| Compound | Space group | Functional | Remark | Formation energy referenced to the C2/m phases of Mg$_{6}$SSe$_{5}$ and Ca$_{6}$SSe$_{5}$ [meV atom⁻¹] |
|---|---|---|---|---|
| Ca$_{4}$Mg$_{2}$SSe$_{5}$ | C2/m, No. 12 | DFT-HSE06 | doubtful: it includes the strain energy of another functional's geometry | 31.27 |